{"formula": "monoclinic Al8CoPtNi2", "sg": "C2/m, No. 12", "xc": "PBEsol", "density of states within about 0.4 eV of the Fermi level [states/eV per atom]": 0.356, "highest zone-centre vibration of the computed cell [cm⁻¹]": 378.2}